DFT results

orthorhombic La<sub>5</sub>Au<sub>2</sub>N<sub>2</sub> in Ima2, #46 by r2SCAN+rVV10 -> La 5d orbital occupancy per atom 1.9, centre of gravity of the occupied La 5d states with respect to the Fermi energy -2.15 eV, La 4f orbital occupancy per atom 0.2, centre of gravity of the occupied La 4f states with respect to the Fermi energy -2.28 eV, Au 5d orbital occupancy per atom 9.5, centre of gravity of the occupied Au 5d states with respect to the Fermi energy -4.92 eV
Mn5Co in C2/m by r2SCAN -> shear modulus G 71.1 GPa, E-modulus 171 GPa, Poisson's ratio (μ) 0.20, theoretical density 6.76 g/cm3, bulk modulus (K) 95.5 GPa, universal anisotropy index A^U 1.3
cubic CsRb<sub>2</sub>Bi in Fm-3m, #225 by r2SCAN+rVV10 -> VB1–VB2 splitting 0.00 eV
cubic Cs<sub>2</sub>YCuBr<sub>6</sub> in Fm-3m, #225 by r2SCAN+rVV10 -> formation energy relative to the convex hull 29 meV/atom, energy of cohesion 3.67 eV atom⁻¹, theoretical density 4.64 g/cm3
monoclinic Ba<sub>3</sub>YMo<sub>2</sub>O<sub>9</sub> in Cm, #8 by r2SCAN+U shifted to the HSE06 gap -> long-wavelength refractive index 2.44, electronic dielectric constant 5.95, refractive index n (λ = 589 nm) 1.57, optical anisotropy Δn in the long-wavelength limit 0.079, birefringence value (Δn) at λ = 589 nm 0.190, absorption threshold for vertical transitions at α = 1 μm⁻¹ 1.72 eV
cubic ScCo<sub>2</sub>Ga in Fm-3m, #225 by r2SCAN -> shear modulus G 78.3 GPa, E-modulus 189 GPa, Poisson's ratio (μ) 0.20, theoretical density 7.27 g/cm3, bulk modulus (K) 106 GPa, universal anisotropy index A^U 0.21
monoclinic OsSeS in P2<sub>1</sub>/c, #14 by r2SCAN -> cell volume per atom 17.0 Å³/atom
rhombohedral Rb<sub>3</sub>Y<sub>3</sub>TiS<sub>8</sub> in R-3m, #166 by r2SCAN+rVV10 -> cell volume per atom 27.3 Å³/atom
tetragonal Ag<sub>15</sub>In<sub>4</sub>Al in P4/mmm, #123 by r2SCAN -> real part of the dielectric function at 633 nm -20, imaginary part of the dielectric function at 633 nm 8.1
BaIr4S8 in C2/m by HSE06 -> calculated electronic band gap 1.70 eV
monoclinic La<sub>8</sub>Ag<sub>2</sub>In in C2/m, #12 by r2SCAN -> imaginary part of the dielectric constant due to interband transitions at 3 eV 9.0, imaginary part of the dielectric constant due to interband transitions at 5 eV 4.3
V2CrFe in P4/mmm by r2SCAN -> magnetization M 0.13 μB per atom
rhombohedral Ir<sub>2</sub>ZnIn<sub>4</sub> in R-3m, #166, 193Ir Mössbauer spectroscopy by r2SCAN -> δ(Ir) relative to metallic Ir 0.39 mm/s
tetragonal LiGdBr<sub>4</sub> in I4<sub>1</sub>/a, #88 by HSE06 -> calculated minimum direct band gap 4.67 eV
Rh2Ir3S8 in C2/m by r2SCAN -> Rh 4d partial density of states at the Fermi level per eV per Rh atom 0.53, Ir 5d partial density of states at the Fermi level per eV per Ir atom 0.50, S 3p partial density of states at the Fermi level per eV per S atom 0.40
tetragonal Sc<sub>2</sub>TaRh<sub>9</sub> in P4/mmm, #123 by r2SCAN -> dip position in the reflection spectrum 440 nm, R<sub>min</sub> at the reflectivity dip 51 %
monoclinic Tl<sub>2</sub>TiCl<sub>2</sub>F<sub>4</sub> in C2/m, #12 by r2SCAN + spin-orbit coupling -> spin-splitting energy ΔE (VB) 0.00 meV, spin-splitting coefficient α<sub>VB</sub> 0.00 eV Å, energy separation of the spin-split conduction bands 0.00 meV, conduction-band spin-splitting constant α 0.00 eV Å
monoclinic CdNpBr<sub>6</sub> in C2/m, #12 by r2SCAN+rVV10 -> cadmium electric field gradient (V<sub>zz</sub>) 6.93 ×10²¹ V/m², Cd-site field-gradient asymmetry parameter 0.03
Np2O2S in P-3m1 by r2SCAN -> mean atoms-in-molecules (AIM) basin volume for Np 19.4 Å3, mean atoms-in-molecules (AIM) basin volume for O 13.4 Å3, mean atoms-in-molecules (AIM) basin volume for S 25.8 Å3
tetragonal YNiGa<sub>2</sub>Al<sub>4</sub> in P4/mmm, #123 by r2SCAN -> dip position in the reflection spectrum 650 nm, R<sub>min</sub> at the reflectivity dip 52 %
monoclinic Ca<sub>2</sub>InMoO<sub>6</sub> in C2/m, #12 by r2SCAN+U -> bulk modulus divided by modulus of rigidity 2.39, longitudinal acoustic velocity 6.95 km/s, transverse wave speed c<sub>T</sub> 3.60 km/s, Debye-averaged speed of sound 4.03 km/s, Debye temp. 516 K, amorphous limit of the lattice thermal conductivity 1.5 W m-1 K-1
orthorhombic V<sub>2</sub>MoMn<sub>3</sub>B<sub>4</sub> in Amm2, #38 by r2SCAN -> unscreened plasma frequency 2.88 eV, root-mean-square Fermi velocity 2.78 ×10⁵ m/s, interconnect figure of merit ρλ 18.5 ×10⁻¹⁶ Ω m², smallest intraband plasma frequency 2.42 eV, Drude plasma energy (maximum over directions) 3.30 eV, resistivity scaling figure of merit ρλ for the best axis 14.5 ×10⁻¹⁶ Ω m²
tetragonal Sr<sub>2</sub>NiPd<sub>3</sub>Sb<sub>4</sub> in P-4m2, #115 by r2SCAN -> first-neighbor distance r(Ni–Sb) 2.64 Å, first-neighbor distance r(Pd–Sb) 2.64 Å, first-neighbor distance r(Sr–Ni) 3.45 Å
MgIn12Bi6 in R-3m by r2SCAN+rVV10 -> E<sub>f</sub> 0.04 eV atom⁻¹